## La-Rh-Zn compound La<sub>2</sub>RhZn<sub>2</sub> in #12
r2SCAN meta-GGA results
spectral width of the indefinite-permittivity range: 0.00 eV
average interband dielectric loss factor ε″ over the 800–2500 nm band: 42

## GaHCl<sub>2</sub> in #15
r2SCAN+rVV10 results
Bader volume averaged over Ga sites: 12.6 Å3
Bader volume averaged over H sites: 11.1 Å3
Bader volume averaged over Cl sites: 31.6 Å3

## La-Rh-Zn compound La<sub>2</sub>RhZn<sub>7</sub> in #115
r2SCAN meta-GGA results
Drude plasma frequency: 4.31 eV
RMS Fermi velocity: 4.90 ×10⁵ m/s
resistivity–mean free path product (ρλ): 13.5 ×10⁻¹⁶ Ω m²
ħω_p,min: 3.27 eV
maximum plasma energy ħω_p: 4.75 eV
resistivity × MFP along the best axis: 11.2 ×10⁻¹⁶ Ω m²

## NH<sub>4</sub>CuPO<sub>4</sub>·H<sub>2</sub>O in #14
r2SCAN+rVV10 results
net magnetization: 0.050 T

## Fe<sub>2</sub>TiV<sub>3</sub>(PO<sub>4</sub>)<sub>6</sub> in #1
r2SCAN+U results
net magnetic moment μ: 0.36 μ_B/atom

## C26H10F8 in P-1
r2SCAN+rVV10 results
effective mass of electrons: 4.10 mₑ

## Li<sub>2</sub>Be<sub>2</sub>O<sub>3</sub> (lithium beryllium oxide) in #15
r2SCAN meta-GGA results
Be–O nearest-neighbor distance: 1.60 angstrom
Li–O nearest-neighbor distance: 1.91 angstrom

## Ba<sub>2</sub>BiGaO<sub>6</sub> (barium bismuth gallium oxide) in #225
r2SCAN meta-GGA results
cell volume per atom: 13.9 Å3/atom